Calculated properties

Bi4TeSeS (space group P21/m, monoclinic) by r2SCAN+rVV10 (remark: doubtful: it includes the strain energy of another functional's geometry) -> mixing energy relative to Bi4Se2S and Bi4Te2S in the R-3m structure 3.616 meV/atom